Calculated properties

Compound, Symmetry, System, Theory, Remark, Result
iron substituting for gallium at the 180-degree domain wall on (21-30) in wurtzite GaN, -, "IDB* domain wall, kink-to-kink distance 2½ cells, step carried by the kinks already present, charge state q = 0, planar defect density of 1 per 87 Å² of wall", LDA on r2SCAN+rVV10 geometries, not checked against measurements, "E_bind (defect–wall, positive when attractive) 0.099 eV; absolute energy difference between the two domains 0.000 eV"
"pyridine adsorbed on fluorinated hexagonal La2O3(0001), with 15.0 F per nm²", -, molecularly adsorbed at 0.83 per nm², HSE06-D3//r2SCAN+rVV10, "not checked against measurements; one of several forms of this termination; the surface is metastable, as it has a lower form", ΔE_ads (negative means binding) -1.11 eV
O vacancy near the interface of HfO2 on SiO2 on Si(110), -, "SiO2 side of interface 1 between the upper Si(110) surface and amorphous SiO2, depth 1.9 Å, site coordinated to 2 Si", TASK, one site in one model; a metastable level in HSE06; a nearby site is lower; a lower state of another sort isn't counted; the defect moves or rebonds away from this site; not converged with the cell's size; the same calculation in HSE06 missed its lab check, "E(+2/+1) − EV, with EV of Si 0.00 eV"
amorphous Ga-Zn oxide (Ga:Zn = 2:1), -, "O atom (bonded to 3 Ga; 2.80 Å from the defect) at an O vacancy (charge +2; the missing O was bonded to 2 Ga and 1 Zn; nearest metals Zn at 2.2 Å, Ga at 2.9 Å, Ga at 3.4 Å, Ga at 3.4 Å and Zn at 3.4 Å)", LAK on r2SCAN geometries, such values missed their lab check; a learned potential made the glass; includes a lasting rearrangement of the glass, ¹⁷O QCC (C_Q) 5.06 MHz
reaction Ir(C2H4)2(acac)* → Ir(C2H4)(acac)* + C2H4* on Ir(211) precovered with 2.2 B per nm², -, "1.82 nm² cell, acac: acetylacetonate", harmonic transition-state theory on rev-vdW-DF2, "this method missed its lab check on clean surfaces' barriers; DFT didn't follow the whole path; may be too fast, as any rise to the separated fragments isn't counted", log10 of the reactive sticking coefficient at 300 °C 0.0
HfZrO4, Pc, "F on O's site next to N on O's site, polar orthorhombic phase, Hf and Zr in alternate (001) planes, charge -1, spin 1/2, on the O site with 1 Hf and 2 Zr at a mean 2.11 Å and the O site with 2 Hf and 2 Zr at a mean 2.19 Å, about C1 symmetry, nucleus: Zr with 7 O at 2.08 to 2.21 Å, 3.31 Å from the atom with the most spin", DD-PBE0 on HSE06 geometries, "hardly checked against measurements for such a metal; the orbital term is left out, and may be large; the isotropic part lacks core polarization", ⁹¹Zr dipolar hyperfine term T (A∥ = a_iso + 2T) -3.70 MHz
amorphous oxide of In and Zn in the atomic ratio 1:5, -, "O atom (bonded to 1 In and 3 Zn; 3.89 Å from the defect) at interstitial H (charge -1; as H on metal; nearest metals Zn at 1.7 Å, Zn at 1.7 Å, Zn at 2.9 Å, Zn at 3.1 Å and Zn at 3.2 Å)", HSE06 on r2SCAN geometries, such values missed their lab check; a learned potential made the glass; usually not the lowest form at this charge, ¹⁷O QCC (C_Q) 2.51 MHz
InGaZnO4, P2/m, "Sn on Ga's site next to a vacancy of In, with its cations ordered, on the In site with 6 O neighbours at a mean 2.19 Å, net spin 2 μB at charge +2 and 1 μB at charge +1", HISS, the same atoms are lower as another defect; such values missed their lab check, full width at half maximum of the emission band at 0 K for electron capture at charge +2 0.53 eV
antiferrodistortive STO, -, "Pd_Ti, charge -1, spin 1/2, about C1 symmetry, nucleus: O with 1 Ti at 1.89 Å, 1 Pd at 2.00 Å and 4 Sr at 2.63 to 2.89 Å, 2.0 Å from the atom with the most spin", PBEsol on HSE06 geometries, some of the distortion may be the host's own, isotropic ¹⁷O hyperfine constant A_iso -15.8 MHz; anisotropic ¹⁷O hyperfine coupling constant b (A∥ = a + 2b) -3.27 MHz; CQ(¹⁷O) -5.04 MHz; Voronoi spin population of the atom 0.018 electrons
adsorbed cyclo[CH2CH2CH2CHCH] on the Al-terminated Ni2Al3(10-11) surface, -, -, RPBE//rev-vdW-DF2, the same calculation in rev-vdW-DF2 missed its lab check on binding energies, adsorption free energy in the harmonic approximation at 200 °C and 10 Pa 0.54 eV; adsorption free energy in the harmonic approximation at 300 °C and 10 Pa 0.81 eV; adsorption free energy in the harmonic approximation at 400 °C and 10 Pa 1.08 eV
beta-Ga2O3, C2/m, "N on O's site next to interstitial Li, charge +1, spin 1/2, on the O site with 3 Ga at a mean 1.87 Å, about C1 symmetry, nucleus: Ga with 5 O at 1.94 to 2.13 Å and 1 N at 1.95 Å, 1.95 Å from the atom with the most spin", DFT-HSE06, the isotropic part lacks core polarization, ⁶⁹Ga A-tensor eigenvalue of least magnitude -113 MHz; ⁶⁹Ga A-tensor eigenvalue of intermediate magnitude -119 MHz; largest-magnitude principal value of the ⁶⁹Ga hyperfine tensor -121 MHz
clean Mo(110), -, "band of the O-C stretch of CH bonded to two C and O (mixed with the C-C stretch of CH3 bonded to C; one mode per cell) at the reacting site after the step AlMe2(OiPr) → AlMe(OiPr)* + Me*, in-plane cell area of 1.1 nm²", DFT-PBEsol, not checked against measurements; the product may have lower forms, IR band intensity per simulation cell (electric field along the surface normal) 13 km/mol
baddeleyite-type hafnia, -, "Se_O, charge +3, spin 1/2, on the O site with 3 Hf at a mean 2.08 Å, about C1 symmetry, nucleus: Hf with 6 O at 2.00 to 2.30 Å and 1 Se at 2.55 Å, 2.55 Å from the atom with the most spin", r2SCAN on HSE06 geometries, this charge is never the stable one, Voronoi spin population of the atom 0.001 electrons
3C-silicon carbide, -, "Fe_Si, total magnetic moment 2 μB for q = +2 and 1 μB for q = +1", HISS, the spin is unsure, "mass-weighted atomic displacement between the relaxed +2 and +1 charge states 0.45 amu^½ Å; max. atomic displacement, +2/+1 0.03 Å"
the aqueous reaction H2O2 + SnF3(OSi(OH)3) → SnF3(OOH) + Si(OH)4, -, "undissociated molecules at 1 mol/L in pure water, no explicit solvent", ωB97M-V/SMD//B3LYP-D4, checked against only a few measurements, ΔG_rxn at 25 °C 21.3 kJ mol⁻¹; reaction electronic energy 30.1 kJ mol⁻¹
gallium(III) arsenide, -, "Mo_Ga, total magnetic moment 2 μB for q = +1 and 1 μB for q = 0", DFT-HSE06, "the spin is unsure; such barriers missed their lab check, and real ones can be far lower", "electron capture barrier Eb (classical, CCD, initial charge state q = +1) 0.76 eV; Marcus electron-capture barrier, q = +1 0.81 eV; classical activation energy for hole capture at charge 0, from the CC diagram 2.09 eV; ΔEb for h⁺ capture (Marcus), initial charge state 0 1.80 eV"
NiF2 (110) surface, -, "reaction Ni* + F* + CH3OH(g) → Ni(OCH3)* + HF(g) at a top Ni atom (originally bonded to 5 F), surface area of 1.20 nm² per cell", HSE06-D3(BJ)//r2SCAN+rVV10, not checked against measurements, energy of reaction for ligand uptake 0.02 eV
"Si(111)(2×2) + 10.4 Cl/nm², adsorbed on the bare adatom–rest-atom surface", -, "reaction HCl(g) → Cl(surface) + 1/2 H2(g), surface area of 1.53 nm² per cell", rev-vdW-DF2//r2SCAN+rVV10, "r2SCAN+rVV10 missed its lab check on metals; a rebuilt layer, which a real surface needn't reach", "cumulative average reaction energy up to this coverage, starting from zero -1.45 eV"
La_Ni in a-Ni50Zr50, -, site average, PBEsol on r2SCAN geometries, not checked against measurements; a learned potential made the glass; some hops differ from the host atom's; only 2 sites gave a value; sites were chosen for an easy hop of the host's atom, solute–vacancy binding energy for an adjacent Ni vacancy (positive = attraction) 0.86 eV
otherwise hydrogen-terminated Ge(001) 2x1 surface, -, "reaction Cl* + H* → HCl(g) (recombinative desorption) at facing atoms of two dimer rows (Ge-Cl and Sn-H), A = 2.56 nm² per surface cell", r2SCAN+rVV10, not checked against measurements, reaction energy ΔEr to the isolated products 2.06 eV; surface reaction energy excluding product desorption 1.85 eV; desorption energy E_des (gaseous product) 0.21 eV
clean Si(001)-(2×1) apart from the reaction site, -, "reaction SiH2Cl* → SiH2* + Cl* (decomposition of an adsorbed fragment; the group's Cl moves to a surface Si atom that is three or more bonds from its site, and its Si atom bonds to a surface Si atom that is two bonds from its site) at the two atoms of one dimer (Ge-SiH2Cl and Ge-Cl), A = 2.36 nm² per surface cell", r2SCAN+rVV10, "not checked against measurements; a state with two lone dangling bonds may have a lower, spin-polarized form; the reference surface relaxed to a lower form", reaction energy ΔE -0.64 eV
hydroxylated rutile SnO2 (110) surface with terminal and bridging OH densities of 4.7 and 4.7 nm⁻² respectively, -, "reaction O-H* + O-GaEt2* → (O)2GaEt* + C2H6 (later ligand exchange; following O-H* + GaEt3 → O-GaEt2* + C2H6; the grafted Ga is bonded to one O and one OH of the surface), A = 1.29 nm² per surface cell", r2SCAN+rVV10, other bonds change too; sensitive to the slab's thickness, "R(H-C) in the transition-state geometry, new bond 1.37 Å; d(O–H) at the TS (bond cleaved) 1.31 Å; d(Ga–C) at the TS (bond cleaved) 2.13 Å; lower bound on the imaginary frequency of the transition state 1152 1/cm"
amorphous oxide of In and Ga in the atomic ratio 1:1, -, "Ga atom (bonded to 5 O; 3.89 Å from the defect) at interstitial H (charge +1; as a hydroxyl; nearest metals Ga at 2.4 Å, Ga at 2.5 Å, In at 2.6 Å, In at 2.6 Å and In at 2.7 Å)", HSE06 on r2SCAN geometries, such values missed their lab check; a learned potential made the glass, C_Q (e²qQ/h) of ⁷¹Ga -14.2 MHz
gallium(III) nitride, -, "nearest-neighbor Cd_Ga–Mn_Ga pair, charge +1, spin 1, about Cs symmetry, nucleus: Ga with 4 N at 1.93 to 2.04 Å, 3.18 Å from the atom with the most spin", PBEsol on HSE06 geometries, -, CQ(⁶⁹Ga) 24.3 MHz; Voronoi spin population of the atom 0.008 electrons